Computed values

| Compound | Symmetry | Method | Energy separation between the two highest valence bands [eV] |
|---|---|---|---|
| disodium zinc pyrophosphate | P4₂/mnm | DFT-r2SCAN | 0.11 |
| Ho₄O₇S₃Si₂ | I4₁/amd | DFT-r2SCAN | 0.03 |
| BiCl₆Rb₃ | P2₁/c | r2SCAN+rVV10 | 0.00 |
| sodium bromite | P2₁/c | DFT-r2SCAN | 0.00 |
| C₆H₄ClCu₂N₅ | Cc | r2SCAN+rVV10 | 0.00 |
| rock-salt LaN | Fm-3m | DFT-r2SCAN | 0.11 |
| defect stannite zinc selenogallate | I4̄2m | DFT-r2SCAN | 0.00 |
| calcium metatantalate | P3̄1m | DFT-r2SCAN | 0.00 |
| CoKO₄Sn | P2/m | r2SCAN+U | 0.11 |
| Na2CaF4 | I41/amd | DFT-r2SCAN | 0.00 |
| O₄PbRbSb | P2₁/m | DFT-r2SCAN | 0.00 |
| AsPPb₂Rb₂ | P3m1 | r2SCAN+rVV10 | 0.38 |